Computed values

Calculations on the ($\bar{1}$ 1 1) triclinic In$_{28}$Ga$_{3}$AlO$_{48}$ surface (P$\bar{1}$, no. 2) with DFT (r2SCAN) yield a specific surface energy of 1.0 J/m^2.